CdF6Mo in R-3, (0001) plane strained biaxially by -1.6% by PBEsol0 => calculated band-gap energy 2.94 eV
AsFO in P2_1, (010) plane strained biaxially by +0.5% by HSE06+D3(BJ) => calculated band-gap energy 5.08 eV
MgZnGaAl2 in I4mm by HSEsol => calculated band-gap energy 0.00 eV
MnMoO6Pb2 in I4/m by GGA-PBEsol => calculated band-gap energy 0.00 eV
Br6PdS2 in P-1, pressurized to 8 GPa by HSE06 => calculated band-gap energy 1.43 eV
GeMo in Pnma by HSE06 => calculated band-gap energy 0.00 eV
Se6VW2 in C2/m by HSE06 => calculated band-gap energy 0.00 eV
Mg2LaSbO6 in R3 by DD-PBE0 => calculated band-gap energy 5.49 eV